DFT results

MgIn2F8 in C2/m by r2SCAN shifted to the HSE06 gap => refractive index at 589 nm nearly normal to the ab plane 1.48, refractive index at 589 nm for light polarized along b 1.49, principal refractive index at 589 nm (3° from a) 1.51
YBiOSe2 in P4/nmm by r2SCAN shifted to the HSE06 gap + spin-orbit coupling => refractive index at 589 nm (E ⊥ c) 2.52, real part of the refractive index for E ∥ c at 589 nm 3.37
ZrTeSe4 in P2/m by r2SCAN+rVV10 shifted to the HSE06 gap => real part of the refractive index for E ∥ c at 589 nm 4.50, RI at 589 nm (along a) 3.71, refractive index at 589 nm for light polarized along b 5.69
lithium manganese arsenate in Pnma by r2SCAN+U shifted to the HSE06 gap => RI at 589 nm (along a) 1.79, refractive index at 589 nm for light polarized along b 1.77, real part of the refractive index for E ∥ c at 589 nm 1.82